{"formula": "Pt₃Ag₂Cu", "sg": "P3̄m1", "xc": "DFT-LDA", "density of states within about 0.2 eV of the Fermi level [states/eV per atom]": 0.404}
{"formula": "ordered Mg₀.₅Zn₀.₅O", "sg": "P3m1", "xc": "r²SCAN", "volume [Å³/atom]": 11.8}